compound & space group & functional & crystal density [g/cm^3] & ΔE vs. competing phases [meV per atom] & crystal binding energy relative to isolated atoms [eV/atom] \\
\hline
PdSn$_3$V$_{16}$O$_{48}$ & P2, #3 & r2SCAN meta-GGA & 3.43 & 42 & 5.55 \\